At the r²SCAN level, an O atom (bonded to 1 In, 1 Ga and 1 Zn; 2.57 Å from the defect) at interstitial H (charge +1; as a hydroxyl; nearest metals Ga at 2.3 Å, Ga at 2.4 Å, In at 2.8 Å, Ga at 2.9 Å and In at 3.0 Å) in amorphous In-Ga-Zn oxide (In:Ga:Zn = 1:2:1) (remark: not checked against measurements; a learned potential made the glass; includes a lasting rearrangement of the glass; without the cell's charged background, about 0.2 eV higher per unit of positive charge; with the core hole its sign may differ) shows an O 1s binding energy shift without final-state effects, relative to the O average in the defect-free film of -0.22 eV and an initial-state O 1s core-level binding energy shift relative to the same atom in the defect-free structure of 0.31 eV.
At the r²SCAN level, an O atom (neighbours Zn at 1.92 Å (which has 5 O), Zn at 1.94 Å (4 O), In at 2.15 Å (4 O); 3.05 Å from the defect) at an O vacancy holding one H (charge +1; as H on metal; the missing O was bonded to 3 In; nearest metals In at 1.7 Å, In at 2.0 Å, In at 3.3 Å, Zn at 3.5 Å and In at 3.6 Å) in amorphous In-Zn oxide (In:Zn = 2:1) (remark: not checked against measurements; a learned potential made the glass; includes a lasting rearrangement of the glass; without the cell's charged background, about 0.2 eV higher per unit of positive charge; with the core hole its sign may differ) shows an O 1s binding energy shift without final-state effects, relative to the O average in the defect-free film of -0.44 eV and an initial-state O 1s core-level binding energy shift relative to the same atom in the defect-free structure of -0.56 eV.
According to r²SCAN, an O atom (bonded to 1 In and 2 Ga; 3.17 Å from the defect) at an O vacancy (charge 0; the missing O was bonded to 1 In and 2 Ga; nearest metals Ga at 1.6 Å, In at 1.7 Å, Ga at 1.9 Å, Ga at 3.0 Å and Ga at 3.4 Å) in a-In-Ga-O (cation ratio In:Ga = 1:2) (remark: not checked against measurements; a learned potential made the glass; with the core hole its sign may differ) has an O 1s binding energy shift without final-state effects, relative to the O average in the defect-free film of 0.47 eV and an initial-state O 1s core-level binding energy shift relative to the same atom in the defect-free structure of -0.15 eV.
According to r²SCAN, an O atom (bonded to 3 Ga; 3.26 Å from the defect) at an O vacancy (charge +2; the missing O was bonded to 1 In, 1 Ga and 1 Zn; nearest metals Zn at 2.2 Å, In at 2.4 Å, Ga at 2.7 Å, Ga at 3.2 Å and Ga at 3.8 Å) in amorphous In-Ga-Zn oxide (In:Ga:Zn = 1:4:1) (remark: not checked against measurements; a learned potential made the glass; without the cell's charged background, about 0.2 eV higher per unit of positive charge; with the core hole its sign may differ) has an O 1s binding energy shift without final-state effects, relative to the O average in the defect-free film of -0.29 eV and an initial-state O 1s core-level binding energy shift relative to the same atom in the defect-free structure of 0.00 eV.